GGA-PBEsol run on Rb₂PtSe₂ (space group #71), on the lattice of Rb2PtS2 (remark: without LO-TO splitting) finished: highest phonon wavenumber at q = 0 (without LO–TO splitting) = 245 cm^-1
GGA-PBEsol run on Rh₂CdSn₃ (space group #69) (remark: without LO-TO splitting) finished: highest phonon wavenumber at q = 0 (without LO–TO splitting) = 224 cm^-1
HSE run on NbWMo2 (space group F-43m) (remark: without LO-TO splitting) finished: highest phonon wavenumber at q = 0 (without LO–TO splitting) = 258 cm^-1
GFN1-xTB (tight binding) run on Ga₃AlP₃Sb (space group #38) (remark: without LO-TO splitting) finished: highest phonon wavenumber at q = 0 (without LO–TO splitting) = 339 cm^-1
r²SCAN run on Cd₃S₂Se (space group #71), at 0.5 GPa (remark: without LO-TO splitting) finished: highest phonon wavenumber at q = 0 (without LO–TO splitting) = 245 cm^-1
r²SCAN run on Al2At3 (space group I41/amd), on the lattice of Tl2At3 (remark: without LO-TO splitting) finished: highest phonon wavenumber at q = 0 (without LO–TO splitting) = 103 cm^-1
HSE run on MgAg₂SnSe₄ (space group #121) (remark: without LO-TO splitting) finished: highest phonon wavenumber at q = 0 (without LO–TO splitting) = 278 cm^-1
PET-MAD-S 1.6+D3(BJ) (machine-learned potential) run on Sc₂Se₃ (space group #164) (remark: without LO-TO splitting) finished: highest phonon wavenumber at q = 0 (without LO–TO splitting) = 303 cm^-1
PET-OMat-S+D3(BJ) (machine-learned potential) run on Te4As3PI4 (space group P3m1) (remark: without LO-TO splitting) finished: highest phonon wavenumber at q = 0 (without LO–TO splitting) = 263 cm^-1
PET-MAD-S 1.6 (machine-learned potential) run on TiMo₅AlAg (space group #25) (remark: without LO-TO splitting) finished: highest phonon wavenumber at q = 0 (without LO–TO splitting) = 355 cm^-1
GGA-PBEsol run on Pb₃Sn₃Se₂Te₄ (space group #12) (remark: doubtful: differences from other cells or methods may come from unequal k-meshes, smearings or other settings; without LO-TO splitting) finished: highest phonon wavenumber at q = 0 (without LO–TO splitting) = 121 cm^-1
GGA-PBEsol run on NbTi₃Si₄ (space group #25) (remark: without LO-TO splitting) finished: highest phonon wavenumber at q = 0 (without LO–TO splitting) = 422 cm^-1